First-principles data

DFT-r2SCAN run on Y3Ni2Zn (space group No. 123), V_{Ni}^{×}, 24 atoms per supercell finished: mean outward shift of the defect site's first shell of neighbours = 0.011 Å, largest shift of a host atom = 0.119 Å
DFT-r2SCAN run on BaPd2PAs (space group No. 139), V_{P}^{×}, 30 atoms per supercell finished: mean outward shift of the defect site's first shell of neighbours = 0.082 Å, largest shift of a host atom = 0.098 Å
DFT-r2SCAN run on Ba3NbFe2O9 (space group No. 164), V_{Fe}^{×}, 30 atoms per supercell finished: mean outward shift of the defect site's first shell of neighbours = 0.229 Å, largest shift of a host atom = 0.317 Å
r2SCAN+D3(BJ) run on WNbS4 (space group No. 187), V_{Nb}^{×}, 24 atoms per supercell finished: mean outward shift of the defect site's first shell of neighbours = 0.043 Å, largest shift of a host atom = 0.068 Å